With PBE0@PBE, we obtain for BaSrZrHfO6 (Pmmm) (at 2.5 GPa) a computed band-gap energy of 5.99 eV.
With PBEsol, we obtain for Ga3PSb2 (Imm2, orthorhombic) (-1.2% biaxial strain in the (010) plane) a computed band-gap energy of 0.16 eV.
With GW (G0W0 from PBE), we obtain for beta-NaS (-0.5% uniaxial strain along [0001]) a computed band-gap energy of 2.89 eV.
With r2SCAN, we obtain for Ba2PtCdC6 (Fm-3m, cubic) a computed band-gap energy of 0.00 eV.
Calculations on Fe3AlSi (Pm-3m, cubic) with LDA yield a computed band-gap energy of 0.00 eV.
With r2SCAN, we obtain for ordered LaAl1.5In0.5 (Pmm2, orthorhombic) (+2% biaxial strain in the (001) plane) a computed band-gap energy of 0.00 eV.
Calculations on TaNbC (P3m1, trigonal) (+3% biaxial strain in the (10-10) plane) with rSCAN yield a computed band-gap energy of 0.00 eV.
Calculations on ordered HgS0.8Te0.2 (I-4m2, tetragonal) with HSE06 yield a computed band-gap energy of 0.00 eV.
Calculations on ScInO3 (R-3, rhombohedral) (+1% biaxial strain in the (0001) plane) with LDA yield a computed band-gap energy of 2.85 eV.
Calculations on ordered Mg0.75Zn0.25O (P4/mmm, tetragonal) with PBE yield a computed band-gap energy of 2.45 eV.
Calculations on InGaAlSb3 (Imm2) (+1% uniaxial strain along [001], other dimensions held) with HSE06@PBE yield a computed band-gap energy of 0.82 eV.
With TPSS, we obtain for MgSe (P63mc, hexagonal) a computed band-gap energy of 2.83 eV. Experimentally, MgSe (zincblende, F-43m) has a band gap of 4.0 eV.
With GFN1-xTB (tight binding), we obtain for W4SSe7 (Pm) (+1% biaxial strain in the (001) plane) a computed band-gap energy of 1.35 eV.
With HSE06@PBE, we obtain for NaTaSO2 (P4/mmm, tetragonal) (+2% biaxial strain in the (110) plane, other dimensions held) a computed band-gap energy of 2.50 eV.
Calculations on Al2SbBr (P-6m2, hexagonal) (on the lattice of Ga2SbBr) with r2SCAN+rVV10 yield a computed band-gap energy of 0.00 eV.
Calculations on GaSe (F-43m, cubic) with vdW-DF-C09 yield a computed band-gap energy of 0.00 eV. In the lab, GaSe (phase not stated) shows a band gap of 2.1 eV (indirect).